DFT results

As measured, unstrained GaSe (P63/mmc) has a = 3.749, c = 15.907 Å. As measured, unstrained GaSe (hexagonal, P63/mmc) has a density of 5.03 g/cm³. At the PBE+D3(BJ) level, beta-GaSe ((0001)-plane biaxial strain: -1%) shows a lattice constant a of 3.733 Å, a lattice constant c of 16.03 Å, a density of 5.106 g/cm³, a mean distance to the nearest neighbour of 2.454 Å, a shortest distance from Ga to its first shell of neighbours of 2.441 Å and a longest distance from Ga to its first shell of neighbours of 2.466 Å. At the r²SCAN+D3(BJ) level, 2H-WSSe (P63mc) shows a lattice constant a of 3.233 Å, a lattice constant c of 12.71 Å, a density of 8.515 g/cm³, a mean distance to the nearest neighbour of 2.449 Å, a shortest distance from Se to its first shell of neighbours of 2.525 Å and a longest distance from Se to its first shell of neighbours of 2.525 Å. According to PBE, MgZnO2 (P-4m2) (+1% biaxial strain in the (001) plane) has a lattice constant a of 3.317 Å, a lattice constant c of 4.480 Å, a density of 4.100 g/cm³, a mean distance to the nearest neighbour of 1.995 Å, a shortest distance from O to its first shell of neighbours of 1.989 Å and a longest distance from O to its first shell of neighbours of 2.014 Å. According to PBEsol, a 2D sheet of W$_{2}$SSe$_{3}$ has a lattice constant a of 3.240 Å, a lattice constant b of 5.608 Å, a mean distance to the nearest neighbour of 2.461 Å and a height between the outermost atoms of 3.400 Å. At the r2SCAN level, Y$_{3}$Na$_{3}$Se$_{5}$S (Cm) shows a lattice constant a of 7.110 Å, a lattice constant b of 12.31 Å, a lattice constant c of 7.278 Å, a density of 4.204 g/cm³, a mean distance to the nearest neighbour of 2.862 Å and a β of the conventional cell of 109.0 °. At the PBE level, Mn$_{4}$PbSrO$_{6}$ (Cmmm) shows a lattice constant a of 4.024 Å, a lattice constant b of 11.50 Å, a lattice constant c of 7.715 Å, a density of 5.681 g/cm³ and a mean distance to the nearest neighbour of 2.046 Å. According to PBEsol, a 2D sheet of NiO has a lattice constant a of 3.774 Å, a mean distance to the nearest neighbour of 1.887 Å and a height between the outermost atoms of 0.029 Å. According to r2SCAN, TiHfC$_{2}$ (C2/m) ((100)-plane biaxial strain: +2.4%) has a lattice constant a of 10.42 Å, a lattice constant b of 3.260 Å, a lattice constant c of 5.636 Å, a density of 8.827 g/cm³, a mean distance to the nearest neighbour of 2.232 Å and a shortest distance from C to its first shell of neighbours of 2.202 Å. According to PBEsol, Ni$_{3}$CoGe$_{2}$Si$_{2}$ (P4mm) (uniaxial strain ε = +1.6% along [001]) has a lattice constant a of 4.465 Å, a lattice constant c of 4.837 Å, a density of 7.516 g/cm³, a mean distance to the nearest neighbour of 2.371 Å, a shortest distance from Ni to its first shell of neighbours of 2.334 Å and a longest distance from Ni to its first shell of neighbours of 2.730 Å. According to PBEsol, Bi$_{2}$Sn$_{2}$Pd$_{3}$ (Cm) (P = 9 GPa) has a lattice constant a of 12.60 Å, a lattice constant b of 4.230 Å, a lattice constant c of 5.493 Å, a density of 11.52 g/cm³, a mean distance to the nearest neighbour of 2.680 Å and a mean distance from the Pd site to its first shell of neighbours of 2.788 Å. At the PBEsol level, MoWSn$_{2}$S$_{8}$ (Pmm2) shows a lattice constant a of 3.363 Å, a lattice constant b of 10.65 Å, a lattice constant c of 6.525 Å, a density of 5.499 g/cm³ and a mean distance to the nearest neighbour of 2.427 Å. At the PBEsol level, InCu$_{2}$ScO$_{4}$ (C2/m) (uniaxial strain ε = +3% along [001]) shows a lattice constant a of 11.52 Å, a lattice constant b of 3.235 Å, a lattice constant c of 5.840 Å, a density of 5.437 g/cm³, a mean distance to the nearest neighbour of 1.900 Å and a shortest distance from Cu to its first shell of neighbours of 1.815 Å. At the PBEsol level, ZnMg$_{7}$Ca$_{4}$ (Amm2) ((001)-plane biaxial strain: +1%) shows a lattice constant a of 9.806 Å, a lattice constant b of 6.219 Å, a lattice constant c of 10.52 Å, a density of 2.049 g/cm³, a mean distance to the nearest neighbour of 3.142 Å and a shortest distance from Zn to its first shell of neighbours of 2.934 Å. According to PBE+D3(BJ), Nb$_{2}$Se$_{3}$Te (P3m1) has a lattice constant a of 3.472 Å, a lattice constant c of 12.46 Å, a density of 7.023 g/cm³, a mean distance to the nearest neighbour of 2.625 Å, a shortest distance from Nb to its first shell of neighbours of 2.581 Å and a longest distance from Nb to its first shell of neighbours of 2.789 Å. According to PBEsol, PdNiGe2 (Pmc21) (-1.5% uniaxial strain along [010]) has a lattice constant a of 3.496 Å, a lattice constant b of 5.919 Å, a lattice constant c of 5.562 Å, a density of 8.958 g/cm³, a mean distance to the nearest neighbour of 2.390 Å and a shortest distance from Ge to its first shell of neighbours of 2.364 Å. At the PBEsol level, FePd (P63/mmc) shows a lattice constant a of 2.669 Å, a lattice constant c of 8.575 Å, a density of 10.18 g/cm³, a mean distance to the nearest neighbour of 2.640 Å, a shortest distance from Pd to its first shell of neighbours of 2.640 Å and a longest distance from Pd to its first shell of neighbours of 2.669 Å.